Simulation summary

When hydrogen in an interstitial position adjacent to a tungsten atom occupying a hafnium lattice site in m-HfO2 (charge -1, spin 1, about C1 symmetry, nucleus: W with 1 H at 1.64 Å and 7 O at 2.01 to 2.67 Å, part of the defect and with the most spin) is calculated with DD-PBE0 on HSE06 geometries, the net spin on the atom (in its Voronoi cell) is 1.460 electrons.